Formula & Symmetry & Functional & Result \\
\hline
Nb3V2B6 & #65 & r²SCAN & B–B nearest-neighbor distance 1.81 angstrom; shortest V–B distance 2.30 angstrom; shortest Nb–B distance 2.36 angstrom \\
Rb2MnHf2Se6 & #12 & r2SCAN+rVV10 & shortest Hf–Se distance 2.67 angstrom; shortest Mn–Se distance 2.72 angstrom; shortest Rb–Se distance 3.37 angstrom \\
Ca3Fe4Mo6O24 & #2 & r2SCAN+U & shortest Mo–O distance 1.74 angstrom; shortest Fe–O distance 1.98 angstrom; shortest Ca–O distance 2.25 angstrom \\
Pd3Pt4Zn2 & #12 & r²SCAN & shortest Pd–Zn distance 2.61 angstrom; shortest Pt–Zn distance 2.66 angstrom; Pt–Pt nearest-neighbor distance 2.68 angstrom \\
SmCuW2O8 & #2 & r²SCAN & shortest W–O distance 1.75 angstrom; shortest Cu–O distance 1.86 angstrom; shortest Sm–O distance 2.36 angstrom \\
Ca3Ag2Zn2Sb4 & P-3m1 & r2SCAN+rVV10 & shortest Ag–Sb distance 2.67 angstrom; shortest Zn–Sb distance 2.75 angstrom; shortest Ca–Sb distance 3.23 angstrom \\
Cs2KTl3Cl6 & #12 & r2SCAN+rVV10 & shortest Tl–Cl distance 2.95 angstrom; shortest K–Cl distance 3.04 angstrom; shortest Cs–Cl distance 3.39 angstrom \\
Mg2Ni & #70 & r²SCAN & Ni–Ni nearest-neighbor distance 2.60 angstrom; shortest Mg–Ni distance 2.63 angstrom \\
RbK2CdF5 & #71 & r²SCAN & shortest Cd–F distance 2.16 angstrom; shortest K–F distance 2.56 angstrom; shortest Rb–F distance 3.13 angstrom \\
C26H20B2F8N8Pd & #2 & r2SCAN+rVV10 & shortest C–H distance 1.08 angstrom; N–N nearest-neighbor distance 1.30 angstrom; shortest C–N distance 1.34 angstrom; shortest B–F distance 1.39 angstrom; shortest Pd–N distance 2.00 angstrom \\
Sr2PtAuIn4 & Amm2 & r²SCAN & shortest Pt–In distance 2.79 angstrom; shortest Au–In distance 2.84 angstrom; shortest Sr–Pt distance 3.15 angstrom; shortest Sr–Au distance 3.19 angstrom \\
Si2HI & P21 & r2SCAN+rVV10 & shortest Si–H distance 1.49 angstrom; Si–Si nearest-neighbor distance 2.34 angstrom; shortest Si–I distance 2.47 angstrom \\
MgRuSn & #43 & r²SCAN & shortest Mg–Ru distance 2.75 angstrom; shortest Ru–Sn distance 2.77 angstrom \\
Ba7RhAu3 & #8 & r²SCAN & shortest Ba–Rh distance 2.88 angstrom; shortest Ba–Au distance 3.24 angstrom \\
TaNbO2N2 & #12 & r²SCAN & shortest Nb–N distance 1.88 angstrom; shortest Ta–O distance 1.91 angstrom \\
AsPSe3 & #46 & r2SCAN+rVV10 & shortest P–Se distance 2.26 angstrom; shortest As–Se distance 2.42 angstrom \\